| formula | space group | case | theory | result |
|---|---|---|---|---|
| scheelite-type yttrium orthovanadate | I4$_{1}$/a, no. 88 | Au on the vanadium site (Au$_{V}$), substituted fraction x = 1/4 | GGA-PBEsol | substitution energy 11.9 eV |
| SnGeSeTe | R3m, no. 160 | (11-20) facet, film thickness 6.3 Å | GGA-PBEsol | surface energy 0.4 J/m2 |